| formula | system | functional | remark | core-level F 1s binding energy (from the vacuum level of the adsorbate-free surface, calibrated to one measured line) [eV] |
|---|---|---|---|---|
| fluorinated wurtzite ZnO(0001), with 5.6 bridging F per nm² | surface F atom (bonded to Si of the adsorbate; 0.7 Å above the adsorbate-free surface's top heavy atom) beside reacted SiMe3Cl (split into C3H9FSi (with F from the slab, with no bond to the surface) and Cl (on Zn)), coverage 0.92 per nm² | PBEsol ΔSCF on r²SCAN+rVV10 geometries | its lab check passed, but had no case like this; the slab has an unscreened polarization field; the slab's own field lowers the top's lines by roughly 0.2 eV against the substrate's; other products may be lower | 691.88 |
| fluorinated m-HfO2(-111) at a coverage of 18.3 F atoms nm⁻² | surface F atom (bonded to 2 Hf; 0.2 Å below the adsorbate-free surface's top heavy atom; one of 3 alike) beside intact adsorbed SiH(NMe2)3, coverage 0.76 per nm² | HSE06 ΔSCF on r²SCAN+rVV10 geometries | its lab check passed, but had no case like this; the surface is metastable, as it has a lower form; a bond of the surface opens | 692.87 |
| AlN(0001) with 3/4 ML of F (1 ML = one per top-layer Al atom) | surface F atom (bonded to Al; level with the adsorbate-free surface's top heavy atom; one of 3 alike) beside intact adsorbed EtOH, coverage 1.00 per nm² | PBEsol ΔSCF on r²SCAN+rVV10 geometries | its lab check passed, but had no case like this; the slab has an unscreened polarization field; the slab's own field lowers the top's lines by roughly 0.55 eV against the substrate's; a bond of the surface opens | 690.54 |
| pristine (101) facet of anatase TiO2 | F atom (bonded to C; one of 4 alike) of intact adsorbed hexafluorobutadiene, coverage 0.86 per nm² | r²SCAN ΔSCF on r²SCAN+rVV10 geometries | its lab check passed, but had no case like this; at best metastable, as a reacted form is lower | 694.48 |
| bare Ge(100), with buckled dimers (p(2×2)) | F atom (bonded to C; F-C 1.34 Å; one of 2 alike) of intact adsorbed hexafluorobutadiene, coverage 0.78 per nm² | r²SCAN ΔSCF on r²SCAN+rVV10 geometries | its lab check passed, but had no case like this | 691.99 |
| hydroxylated β-Ga2O3(010) surface with 5.8 terminal and 5.8 bridging OH groups per nm² | F atom (bonded to Mo; F-Mo 1.86 Å) of intact adsorbed MoF6, coverage 0.73 per nm² | HSE06 ΔSCF on r²SCAN+rVV10 geometries | its lab check passed, but had no case like this; at best metastable, as a reacted form is lower; a bond of the surface opens; less sure, as electrons probably drifted into a level that the hole pulls down | 690.21 |
| H/Si0.5Ge0.5(100)-(2×1) with two H per dimer, one on each atom | F atom (bonded to Si of the surface) of reacted SF4 (split into F3S (on Ge) and F (on Si)), coverage 0.82 per nm² | r²SCAN ΔSCF on r²SCAN+rVV10 geometries | its lab check passed, but had no case like this; one random arrangement of the alloy; other products may be lower | 690.27 |
| bare β-Si3N4 (0001) surface | F atom (bonded to Si; the lower in binding energy of 2 such) of intact adsorbed SiF4, coverage 0.67 per nm² | HSE06 ΔSCF on r²SCAN+rVV10 geometries | its lab check passed, but had no case like this; the surface is metastable, as it has a lower form; partly dissociated, with a bond stretched by over 18%; at best metastable, as a reacted form is lower | 692.95 |
| Si(111) surface with each outermost Si atom capped by one Cl atom | F atom (bonded to Si of the surface; F-surface Si 1.60 Å) of reacted F2 (split into 2 × F (on Si)), coverage 0.87 per nm² | PBEsol ΔSCF on r²SCAN+rVV10 geometries | other products may be lower | 690.44 |
| pristine (0001) facet of hexagonal-phase La2O3 | F atom (bonded to Mo; one of 3 alike) of intact adsorbed MoF6, coverage 0.83 per nm² | r²SCAN ΔSCF on r²SCAN+rVV10 geometries | its lab check passed, but had no case like this; partly dissociated, with a bond stretched by over 18%; at best metastable, as a reacted form is lower; a bond of the surface opens; a little less sure, as it converged slowly | 689.39 |